{"formula": "cobalt disilicide", "sg": "Fm3̄m, No. 225", "case": "Niᵢ center", "xc": "GGA-PBEsol", "remark": "not checked against measurements", "defect formation energy relative to the lowest-energy Ni site at the Co-rich limit where a native defect becomes spontaneous [eV]": 0.35, "defect formation energy relative to the lowest-energy Ni site at the Si-rich limit where a native defect becomes spontaneous [eV]": 1.20, "relative formation energy of Ni (most stable site = 0) at chemical potentials midway between the two limits [eV]": 0.77}
{"formula": "zirconium disilicide", "sg": "Cmcm, No. 63", "case": "Ni_{Si} center, the 4c Si site whose nearest neighbor is Si at 2.39 Å", "xc": "RPBE", "remark": "not checked against measurements", "defect formation energy relative to the lowest-energy Ni site at the Zr-rich limit where a native defect becomes spontaneous [eV]": 0.00, "defect formation energy relative to the lowest-energy Ni site at the Si-rich limit where a native defect becomes spontaneous [eV]": 1.18, "relative formation energy of Ni (most stable site = 0) at chemical potentials midway between the two limits [eV]": 0.00}
{"formula": "molybdenum disilicide", "sg": "I4/mmm, No. 139", "case": "Ni_{Mo} center", "xc": "RPBE", "remark": "not checked against measurements", "defect formation energy relative to the lowest-energy Ni site at the Mo-rich limit where a native defect becomes spontaneous [eV]": 3.97, "defect formation energy relative to the lowest-energy Ni site at the Si-rich limit where a native defect becomes spontaneous [eV]": 0.00, "relative formation energy of Ni (most stable site = 0) at chemical potentials midway between the two limits [eV]": 0.00}
{"formula": "tungsten disilicide", "sg": "I4/mmm, No. 139", "case": "Ni_{Si} center", "xc": "RPBE", "remark": "not checked against measurements", "defect formation energy relative to the lowest-energy Ni site at the W-rich limit where a native defect becomes spontaneous [eV]": 0.00, "defect formation energy relative to the lowest-energy Ni site at the Si-rich limit where a native defect becomes spontaneous [eV]": 3.05, "relative formation energy of Ni (most stable site = 0) at chemical potentials midway between the two limits [eV]": 0.00}